Simulation summary

LDA predicts that SrCa2Zr3N6 (C2/m) (remark: doubtful: it includes the strain energy of another functional's geometry) has an alloy formation enthalpy from the R-3m parent compounds CaZrN$_2$ and SrZrN$_2$ of 15.41 meV/atom.